First-principles data

crystal & symmetry & system & method & computed energy gap [eV] & measured \\
\hline
MgZnO$_{2}$ & Cm & (100) in-plane biaxial strain of +2% & r²SCAN & 2.5 & Mg0.5Zn0.5O (alloy): band gap 4.5 eV (film) \\